{"formula": "BeGeSb₂", "sg": "No. 122", "case": "Ga atom occupying a Ge lattice site, substitution level 1/10", "xc": "HSE06", "calculated largest energy gap near the Fermi level [eV]": 0.456, "calculated electronic gap between occupied and empty levels [eV]": 0.000}
{"formula": "ScZrBi", "sg": "No. 139", "case": "Hf atom occupying a Zr lattice site, substitution level 1/10", "xc": "HSE06", "density of electronic states g(E) within roughly 0.4 eV on either side of the Fermi level [states/eV per atom]": 0.757}
{"formula": "α-dimagnesium tricarbide", "case": "Ni atom occupying a Mg lattice site, 12.5% Ni doping", "xc": "PBEsol+DMFT", "largest lasting magnetic moment of any d shell in the paramagnetic regime [Bohr magnetons]": 0.730, "maximum instantaneous local moment of a d shell [Bohr magnetons]": 1.079}
{"formula": "BaSr₄Au₂O₈", "sg": "No. 139", "xc": "PBEsol", "alloy formation enthalpy from the I4/mmm parent compounds Ba₅Au₂O₈ and Sr₅Au₂O₈ [meV/atom]": -7.116}
{"formula": "La₈RuIrPt₂", "sg": "No. 10", "xc": "HSE06", "density of electronic states g(E) within roughly 0.4 eV on either side of the Fermi level [states/eV per atom]": 0.722}
{"formula": "AgSe₂O₅", "sg": "No. 2", "case": "Zn atom occupying an Ag lattice site, substitution level 1/4", "xc": "rVV10", "calculated largest energy gap near the Fermi level [eV]": 1.447, "calculated electronic gap between occupied and empty levels [eV]": 0.000}
{"formula": "Sr₂IrAuC", "sg": "No. 123", "xc": "OFR2", "density of electronic states g(E) within roughly 0.4 eV on either side of the Fermi level [states/eV per atom]": 0.352}
{"formula": "K2CoV2O7", "sg": "P-421m", "case": "F substituting for O (next to 2 V), 1 in 14", "xc": "vdW-DF2", "net spin magnetization integrated over the cell [Bohr magnetons]": 5, "maximum local spin moment [Bohr magnetons]": 2.444}
{"formula": "MgZnIn₄O₈", "sg": "No. 160", "case": "Cd atom occupying an In lattice site (4-fold site), 12.5% Cd doping", "xc": "r²SCAN", "net spin magnetization integrated over the cell [Bohr magnetons]": 1, "maximum local spin moment [Bohr magnetons]": 0.148}
{"formula": "IrAlO₄", "sg": "No. 65", "xc": "OFR2", "density of electronic states g(E) within roughly 0.4 eV on either side of the Fermi level [states/eV per atom]": 0.457}
{"formula": "HfNb₂P", "sg": "No. 63", "xc": "r²SCAN+SOC", "density of electronic states g(E) within roughly 0.4 eV on either side of the Fermi level [states/eV per atom]": 0.458}
{"formula": "Ag₂Sn", "sg": "No. 189", "case": "Zn atom occupying an Ag lattice site (13-fold site), substitution level 1/18", "xc": "HSE06", "density of electronic states g(E) within roughly 0.4 eV on either side of the Fermi level [states/eV per atom]": 0.271}